crystal & system & functional & remark & result \\
\hline
CCHCHCCHC adsorbed on the Ru(0001) surface & - & r²SCAN+rVV10//rev-vdW-DF2 & the same calculation in rev-vdW-DF2 missed its lab check & ΔE_f [CH₄(g)/H₂(g) reference] 5.91 eV \\
a-Si₃N₄ surface bearing 4.3 NH₂ groups and 4.3 NH groups per nm² & trihydrido(trimethylamine)aluminium adsorbed, cell footprint 1.16 nm² & transition-state theory on rev-vdW-DF2//r²SCAN+rVV10 & not checked against measurements; one patch of a glass that a learned potential made; the slab has a lower form & Arrhenius activation energy E_a,des for desorption of the intact molecule, T = 250 °C 0.89 eV; log10 of the rate coefficient for molecular desorption in s⁻¹ at 150 °C 6.9; log10 of the rate coefficient for molecular desorption in s⁻¹ at 250 °C 9.0; log10 of the rate coefficient for molecular desorption in s⁻¹ at 350 °C 10.3; log10 of the rate coefficient for molecular desorption in s⁻¹ at 450 °C 11.3 \\